Computed values

When the production of SiH$_3$⁻ plus Sb(SiH$_3$)$_2$ by dissociative attachment of a free electron to vapor-phase Sb(SiH$_3$)$_3$ is calculated with r²SCAN-D4//ωB97X-D3(BJ) (remark: not checked against measurements), the thermochemical threshold energy at 0 K is 1.10 eV.
We ran r²SCAN-D4//ωB97X-D3(BJ) on gaseous IrOI2⁺ (singlet, cation of: diiodooxoiridium) (remark: a ground state's spin is unsure) and found that its electronic energy of the triplet relative to the singlet is 0.04 eV.
When the etch step *Al + *OH + HF(g) → *Al-F + H2O(g) (HF turning OH into H2O; once the site has reacted with 1 HF) on bare α-Al2O3(0001) (1.37 nm² cell) is calculated with r²SCAN+rVV10 (remark: not checked against measurements; a barrierless path may exist; a better way to the gas may need less; a higher saddle may lie on the way; a lower path may exist; a surface atom is also pulled from its site; the saddle covers only a later part of the step), the overall barrier (largest rise from any state to a later one, desorption included) is 2.50 eV.
When the reaction Ni(CH3N(CH3)CH2CHN(CH3)CH3)* → Ni* + CH3N(CH3)CH2CHN(CH3)CH3* on Ni-terminated δ-Ni2Si(100) (axes b < a < c) is calculated with optB88-vdW//rev-vdW-DF2 (remark: this method puts whole depositions too far uphill), the reaction energy (each species adsorbed separately) is 0.10 eV.
When Si dissolved in Zr (P6$_3$/mmc) is calculated with RPBE on r²SCAN geometries (remark: the same calculation in r2SCAN missed its lab check on differences between solutes), the equilibrium activation energy of diffusion by vacancies, from its most stable site is 3.06 eV.
When an In atom (bonded to 5 O; 2.87 Å from the defect) at an O vacancy (charge +2; the missing O was bonded to 1 In, 1 Ga and 1 Zn; nearest metals Ga at 1.7 Å, Zn at 2.4 Å, In at 2.9 Å, Zn at 3.1 Å and In at 3.6 Å) in amorphous InGaZnO4 (cooled at 270 K/ps) is calculated with HSE06 on r²SCAN geometries (remark: such values missed their lab check, which had only other elements; a learned potential made the glass; the structure isn't a minimum in HSE06), the quadrupole coupling C_Q of ¹¹⁵In is 323 MHz.
We ran r2SCAN on the noncentrosymmetric orthorhombic Pca2₁ polymorph of HfO$_2$ (epitaxially strained to the (001) plane of the polar phase at -1% biaxial strain, in its own lowest-energy orientation) (remark: not checked against measurements) and found that its calculated band gap is 4.99 eV.
When the fourth intermediate in the aqueous oxidation of the Ge-Ge bond of GeF3-GeH3 (a cluster model of germanium) by HO2⁻ (3 further explicit waters, etchant at 1 mol/L, multistep oxidation; at this point: adduct) is calculated with B3LYP-D4/C-PCM, the Ge-Ge distance (bond to the leaving group) is 2.443 Å, the Ge-O distance (new bond) is 2.065 Å and the angle between the new bond and the bond to the leaving group is 92 degrees.
We ran rev-vdW-DF2 on the sublimation Zn2(C6H14NO)2(Et)2(s) → Zn2(C6H14NO)2(Et)2(g) (C6H14NO has SMILES CC([O-])CCN(C)C) (molecular crystal, space group P-1, 2 formula units per primitive cell) (remark: this method missed its lab check on differences between like compounds; probably too high, as the crystal has no thermal expansion or disorder; the volume may be wrong, to judge by measurements) and found that its sublimation entropy at 298 K and 1 bar is 251 J/(mol K).
When aniline adsorbed on clean TiN(100) surface (A = 1.16 nm² per cell) is calculated with r²SCAN+rVV10, the shortest distance from the molecule's N to the surface's Ti is 2.37 Å and the net Bader charge of the adsorbed molecule is -0.05 e.
When wurtzite GaN co-doped with Mg (12.5% of cation sites) and Si (12.5% of cation sites) (no applied stress, one SQS realization with cell contents Ga$_{36}$Mg$_6$Si$_6$N$_{48}$) is calculated with LDA (remark: not checked against measurements), the longitudinal sound speed along c at open circuit is 8.30 km/s.
We ran detailed balance with unit sticking on RPBE//rev-vdW-DF2 on the CH$_3$ adsorbate on the Si termination of TiSi(210) (axis convention b < c < a) (remark: the same calculation in rev-vdW-DF2 missed its lab check on binding energies) and found that its log10 of the desorption rate constant in s⁻¹ (200 °C) is 2.8, its log10 of the desorption rate constant in s⁻¹ (300 °C) is 5.2 and its log10 of the desorption rate constant in s⁻¹ (400 °C) is 6.9.